First-principles data

amorphous Al2O3 surface at a coverage of 7.2 F atoms per nm², F atom (bonded to B, and to Al of the surface; one of 2 alike) of intact adsorbed BF3, adsorbate coverage of 0.90 per nm² / HSE06 ΔSCF on r²SCAN+rVV10 geometries (remark: not checked against measurements; one small patch, and a learned potential made the glass; the surface is metastable, as it has a lower form; a bond of the surface opens) / F 1s XPS chemical shift referenced to the F atom bonded to B in the free BF3 molecule: -1.35 eV
clean m-HfO2(-111), F atom (in C4F5; bonded to C, and to Hf of the surface) of reacted hexafluorobutadiene (split into C4F5 (on Hf and O) and F (on Hf)), adsorbate coverage of 0.76 per nm² / HSE06 ΔSCF on r²SCAN+rVV10 geometries (remark: not checked against measurements; other products may be lower) / F 1s XPS chemical shift with respect to the F atom of gas-phase C4F6 that is bound to C and lies 1.35 Å from its non-hydrogen neighbour: -0.79 eV